Calculated properties

| crystal | space group | system | method | remark | surface energy [J/m²] |
|---|---|---|---|---|---|
| Tl3Cs2Cl5 | C2/m | (100) slab, 6.7 Å thick film | DFT (LDA) | doubtful: it includes the strain energy of another functional's geometry | 0.23 |
| AuCu3-type YTl3 | Pm-3m | (111) surface, 10.8 Å film | DFT-PBEsol | - | 0.65 |
| NbNi4Al5 | P4/mmm | (110) surface, 8.1 Å film | HISS+SOC | doubtful: it includes the strain energy of another functional's geometry | 1.98 |
| TlCs2As | Amm2 | (010) slab, 8.4 Å thick film | DFT-HSE06 | - | 0.28 |
| Al8Mo2Nb | C2/m | (100) slab, 13.6 Å thick film | r2SCAN+D3(BJ)-ATM+SOC | doubtful: it includes the strain energy of another functional's geometry | 2.43 |
| FeN2 | Pnnm | (010) slab, 11.4 Å thick film | DFT-PBEsol | - | 1.37 |
| Au4PtY5 | P4/mmm | (101) slab, 10.4 Å thick film | DFT-HSE06 | doubtful: it includes the strain energy of another functional's geometry | 1.27 |
| SnZn2Sc2 | P4/mbm | (100) slab, 13.6 Å thick film | PET-MAD-S 1.6 (machine-learned potential) | - | 1.33 |
| Zn6TiZr5 | Cmmm | (010) slab, 6.9 Å thick film | SevenNet-0 (machine-learned potential) | - | 1.54 |
| GaBiSe3 | P21/m | (010) slab, 3.9 Å thick film | DFT (LDA) | doubtful: it includes the strain energy of another functional's geometry | 0.28 |
| PbSn2S2Se | Cmc21 | (100) surface, 11.3 Å film | PET-MAD-S 1.6 (machine-learned potential) | - | 0.10 |
| FrCuAs | C2/m | (110) surface, 11.9 Å film | DFT-r2SCAN | - | 0.59 |
| La4Mg3Ge | P4/mmm | (110) slab, 8.3 Å thick film | PET-MAD-S 1.6 (machine-learned potential) | - | 0.85 |
| Sn3ScMg2 | Cmmm | (100) slab, 6.7 Å thick film | DFT (LDA) | doubtful: it includes the strain energy of another functional's geometry | 0.86 |
| RhIr8 | I4/mmm | (100) slab, 16.2 Å thick film | DFT-PBEsol | - | 3.43 |
| ordered Sn0.5Ge0.5O2 | Pmmm | (100) slab, 7.6 Å thick film | rigid-ion Morse (force field) | - | 2.39 |